Q: What does PBEsol give for cobalt phosphoselenide (space group #198)?
A: The G_Hill is 120.1 GPa, the modulus of elasticity (Hill average) is 288.2 GPa, the elastic constant C11 is 370.0 GPa, the elastic constant C12 is 54.90 GPa and the elastic constant C44 is 100.1 GPa.

Task: estimate the MACE-MPA-0 (machine-learned potential) result for La2Mn2Al2C (space group #12).
Answer: G_Hill 23.92 GPa, modulus of elasticity (Hill average) 63.08 GPa, Poisson's ratio νH in the Hill approximation 0.319, longitudinal acoustic velocity (polycrystalline average) 4.041 km s⁻¹, polycrystalline shear wave velocity 2.085 km s⁻¹ and θD from elastic constants 257.9 K

Task: estimate the PET-OMat-S (machine-learned potential) result for IrCo8 (space group I4/mmm).
Answer: G_Hill 96.13 GPa, modulus of elasticity (Hill average) 241.6 GPa, elastic constant C11 328.6 GPa, elastic constant C12 43.00 GPa, elastic constant C13 127.1 GPa and elastic constant C33 236.0 GPa

Q: What does SevenNet-0 (machine-learned potential) give for Ta10FeCo (space group #139)?
A: The G_Hill is 20.38 GPa, the modulus of elasticity (Hill average) is 59.17 GPa, the elastic constant C11 is 281.9 GPa, the elastic constant C12 is 209.5 GPa, the elastic constant C13 is 207.2 GPa and the elastic constant C33 is 193.8 GPa.

Q: What does SevenNet-l3i5 (machine-learned potential) give for MnPd2Co (space group #139)?
A: The G_Hill is 62.55 GPa, the modulus of elasticity (Hill average) is 159.2 GPa, the elastic constant C11 is 150.9 GPa, the elastic constant C12 is 81.98 GPa, the elastic constant C13 is 93.39 GPa and the elastic constant C33 is 239.5 GPa.

Task: estimate the PBEsol result for ordered MnSe0.2Te0.8 (space group #119) (lattice parameters set to Cd5SeTe4 values).
Answer: G_Hill 13.28 GPa, modulus of elasticity (Hill average) 34.30 GPa, elastic constant C11 47.39 GPa, elastic constant C12 13.45 GPa, elastic constant C13 21.50 GPa and elastic constant C33 39.12 GPa

Task: estimate the PET-OMAD-S (machine-learned potential) result for AgAuZnGeTe4 (space group #82).
Answer: G_Hill 14.82 GPa, modulus of elasticity (Hill average) 40.46 GPa, elastic constant C11 61.92 GPa, elastic constant C12 43.98 GPa, elastic constant C13 43.79 GPa and elastic constant C33 64.33 GPa

Q: What does MACE-MPA-0 (machine-learned potential) give for Pb2CN2Cl2 (space group #12) (remark: doubtful: it relaxed to a cell whose proportions differ from the given one's by over 8%)?
A: The G_Hill is 8.06 GPa, the modulus of elasticity (Hill average) is 21.86 GPa, the Poisson's ratio νH in the Hill approximation is 0.355, the longitudinal acoustic velocity (polycrystalline average) is 2.558 km s⁻¹, the polycrystalline shear wave velocity is 1.212 km s⁻¹ and the θD from elastic constants is 143.4 K.

Task: estimate the EAM (force field) result for Al5PtPd2 (space group #139).
Answer: G_Hill 45.75 GPa, modulus of elasticity (Hill average) 122.8 GPa, elastic constant C11 178.6 GPa, elastic constant C12 113.3 GPa, elastic constant C13 105.6 GPa and elastic constant C33 160.0 GPa

Q: What does MEAM (force field) give for Mn2Fe3Co2 (space group Cm) (remark: doubtful: this method may have relaxed the cell to another structure than the given one)?
A: The G_Hill is 41.75 GPa and the modulus of elasticity (Hill average) is 115.1 GPa.

Task: estimate the PET-OMat-S (machine-learned potential) result for dizirconium carbide (space group #164).
Answer: G_Hill 49.23 GPa, modulus of elasticity (Hill average) 130.9 GPa, elastic constant C11 264.5 GPa, elastic constant C12 67.97 GPa, elastic constant C13 55.50 GPa and elastic constant C33 263.5 GPa

Q: What does PET-OMat-S (machine-learned potential) give for Y3Cu2Au (space group #123)?
A: The G_Hill is 30.45 GPa, the modulus of elasticity (Hill average) is 80.20 GPa, the elastic constant C11 is 105.5 GPa, the elastic constant C12 is 54.72 GPa, the elastic constant C13 is 57.14 GPa and the elastic constant C33 is 108.7 GPa.